Computed values

elementary step SiCl(ads) + H(ads) → HCl(ads) + Si(ads) on Mo(321) | harmonic transition-state theory on rev-vdW-DF2 (remark: this method missed its lab check on barriers; the barrier may be far too high, as the path may not begin at the reactant's lowest pose; probably too high; only an estimate, as no saddle converged) | lg(k$_{f}$/s⁻¹) at 200 °C, site-normalised, unit coverages -3.1 | lg(k$_{f}$/s⁻¹) at 300 °C, site-normalised, unit coverages 0.0 | lg(k$_{f}$/s⁻¹) at 400 °C, site-normalised, unit coverages 2.2 | log₁₀(k_−1/s⁻¹), reverse step, per site with θ = 1 for each reacting adsorbate, T = 300 °C 11.8
the reaction CH2CHCHCH2* → CH2CHCHCH* + H* on Ru(10-11) | harmonic transition-state theory on r²SCAN+rVV10//rev-vdW-DF2 (remark: the same calculation in rev-vdW-DF2 missed its lab check on barriers) | log10(k$_{f}$/s⁻¹) at 200 °C 10.9 | log10(k$_{f}$/s⁻¹) at 300 °C 11.3 | log10(k$_{f}$/s⁻¹) at 400 °C 11.6 | log₁₀(k_−1/s⁻¹), reverse step, per site with θ = 1 for each reacting adsorbate, T = 300 °C 6.9 | log10 γ at 300 °C, γ = reaction probability per gas-surface collision 0.0